First-principles data

DFT-LDA predicts that Cs2GaScO4 (P2/m) has a m<sub>h</sub>* (harmonic average over directions) of 0.894 m_e.
rev-vdW-DF2 gives SnSrS<sub>2</sub> (Pmc2<sub>1</sub>) (remark: doubtful) a m<sub>h</sub>* (harmonic average over directions) of 0.097 m_e.
DFT (PBEsol) gives CdScRbBr<sub>6</sub> (P312) (remark: doubtful) a m<sub>h</sub>* (harmonic average over directions) of 3.080 m_e.
DFT-LDA gives AlGa<sub>2</sub>ScN<sub>4</sub> (P-4m2) a m<sub>h</sub>* (harmonic average over directions) of 0.920 m_e.
DFT (r2SCAN) gives NaGeAs (R3m) a m<sub>h</sub>* (harmonic average over directions) of 0.360 m_e.
DFT (PBEsol) gives Ga<sub>2</sub>MgAs<sub>2</sub>O<sub>7</sub> (R32) a m<sub>h</sub>* (harmonic average over directions) of 2.355 m_e, a Voigt–Reuss–Hill shear modulus of 12.67 GPa, a Young's modulus (Voigt–Reuss–Hill average) of 35.73 GPa, an elastic stiffness coefficient c<sub>11</sub> of 146.6 GPa and an elastic stiffness coefficient c<sub>12</sub> of 92.13 GPa.
PBEsol+D3(BJ) predicts that In2Ga2Te3Se3 (Cm) (remark: doubtful: the gap is so narrow that the bands may be inverted) has a m<sub>h</sub>* (harmonic average over directions) of 0.430 m_e.
TM gives ZnRb<sub>2</sub>GeTe<sub>4</sub> (I-42m) a m<sub>h</sub>* (harmonic average over directions) of 0.672 m_e.
HISS gives Rb5KO2Te (P4/mmm, no. 123) (remark: doubtful) a m<sub>h</sub>* (harmonic average over directions) of 2.109 m_e.
DFT (r2SCAN) gives Al5NAs4 (R3m) (remark: doubtful: the gap is so narrow that the bands may be inverted) a m<sub>h</sub>* (harmonic average over directions) of 0.259 m_e.
DFT (r2SCAN) predicts that PbRb<sub>2</sub>Se<sub>2</sub>O<sub>8</sub> (R-3m) has a m<sub>h</sub>* (harmonic average over directions) of 2.786 m_e.
DFT (r2SCAN) predicts that TiInNaF<sub>6</sub> (P312) has a m<sub>h</sub>* (harmonic average over directions) of 1.615 m_e.